Simulation summary

Formula  Symmetry  Functional  Result
Mg30CoMnO32  P4/mmm, no. 123  r2SCAN+U  300 K effective density of valence-band states N_V 2.8e+20 cm^-3; E(VB) − E(VB−1) in the spin channel of the valence-band maximum 0.00 eV; energy offset to the valence-band maximum of the other spin channel 1.10 eV
CsPuSnTe3  P2_1/m, no. 11  r2SCAN+rVV10  300 K effective density of valence-band states N_V 7.8e+19 cm^-3; E(VB) − E(VB−1) in the spin channel of the valence-band maximum 0.02 eV; energy offset to the valence-band maximum of the other spin channel 0.26 eV
CsNpBS4  P21/m  r²SCAN  300 K effective density of valence-band states N_V 2.3e+20 cm^-3; E(VB) − E(VB−1) in the spin channel of the valence-band maximum 0.00 eV; energy offset to the valence-band maximum of the other spin channel 0.14 eV
Rb4VS4  P4_2/nmc, no. 137  r2SCAN+rVV10  300 K effective density of valence-band states N_V 2.2e+20 cm^-3; E(VB) − E(VB−1) in the spin channel of the valence-band maximum 0.00 eV; energy offset to the valence-band maximum of the other spin channel 1.56 eV
CoMnCr4S8  F-43m, no. 216  r²SCAN  300 K effective density of valence-band states N_V 5.6e+20 cm^-3; E(VB) − E(VB−1) in the spin channel of the valence-band maximum 0.00 eV; energy offset to the valence-band maximum of the other spin channel 0.38 eV
Sr3CoRhO6  C2/c, no. 15  r2SCAN+U  300 K effective density of valence-band states N_V 2.5e+20 cm^-3; E(VB) − E(VB−1) in the spin channel of the valence-band maximum 0.00 eV; energy offset to the valence-band maximum of the other spin channel 0.01 eV
Na3Ti2VSe6  C2/m, no. 12  r²SCAN  300 K effective density of valence-band states N_V 2.9e+19 cm^-3; E(VB) − E(VB−1) in the spin channel of the valence-band maximum 0.12 eV; energy offset to the valence-band maximum of the other spin channel 0.80 eV
Na2CoH2F8  C2/m  r2SCAN+U  300 K effective density of valence-band states N_V 7.1e+20 cm^-3; E(VB) − E(VB−1) in the spin channel of the valence-band maximum 0.00 eV; energy offset to the valence-band maximum of the other spin channel 0.32 eV
Li2Np2VS6  C2/m, no. 12  r²SCAN  300 K effective density of valence-band states N_V 1.4e+20 cm^-3; E(VB) − E(VB−1) in the spin channel of the valence-band maximum 0.09 eV; energy offset to the valence-band maximum of the other spin channel 1.59 eV
Ce2Te4O11Cl2  P-1  r²SCAN  300 K effective density of valence-band states N_V 3.5e+19 cm^-3; VB1–VB2 splitting 0.13 eV
Nb3Si(PO4)6  R3, no. 146  r²SCAN  300 K effective density of valence-band states N_V 2.2e+20 cm^-3
Rb4SrPu3O12  Im-3m  r²SCAN  300 K effective density of valence-band states N_V 3.5e+19 cm^-3; E(VB) − E(VB−1) in the spin channel of the valence-band maximum 0.26 eV; energy offset to the valence-band maximum of the other spin channel 1.22 eV
C14H38N4NiO10  P-1, no. 2  r2SCAN+rVV10  300 K effective density of valence-band states N_V 5e+20 cm^-3; E(VB) − E(VB−1) in the spin channel of the valence-band maximum 1.40 eV; energy offset to the valence-band maximum of the other spin channel 1.14 eV
KCu3O2(AsO4)2  C2/m, no. 12  r²SCAN  300 K effective density of valence-band states N_V 2.4e+20 cm^-3; E(VB) − E(VB−1) in the spin channel of the valence-band maximum 0.43 eV; energy offset to the valence-band maximum of the other spin channel 0.17 eV
BaCoO3  C2  r2SCAN+U  300 K effective density of valence-band states N_V 1.1e+20 cm^-3; E(VB) − E(VB−1) in the spin channel of the valence-band maximum 0.05 eV; energy offset to the valence-band maximum of the other spin channel 0.11 eV
NiCoCm2O6  R-3  r2SCAN+U  300 K effective density of valence-band states N_V 8.6e+19 cm^-3; E(VB) − E(VB−1) in the spin channel of the valence-band maximum 0.05 eV; energy offset to the valence-band maximum of the other spin channel 0.26 eV